Computed values

At the ωB97X-D3(BJ) level, the gas-phase proton-transfer reaction Ta(CH3)Cl4 + HCl → TaCl5 + CH4 shows a new Ta–Cl bond length in the first product of 2.27 Å, a Mayer bond order of the new Ta-Cl bond in the first product of 1.22, a Ta Hirshfeld charge (first product) of 0.61 e, a distance between the newly bonded H and C atoms in the second product of 1.10 Å and a Mayer bond order (MBO) of the newly formed H–C bond in the second product of 1.00.
At the ωB97X-D3(BJ) level, the vapor-phase conversion of Ta(CH3)Cl4 and Al(CH3)3 into Ta(CH3)2Cl3 and Al(CH3)2Cl by exchange of ligands shows a distance between the Ta and Cl atoms of the reacting bond in the first reactant of 2.28 Å, a Mayer's bond order for the reacting tantalum-chlorine bond in the first-listed reactant of 1.19, a Ta Hirshfeld charge (first reactant) of 0.63 e, a length of the reacting Al–C bond in the second reactant of 1.96 Å, a MBO(Al–C) for the reacting bond in the second reactant of 1.05 and a Hirshfeld charge at the Al center of the second reactant of 0.59 e.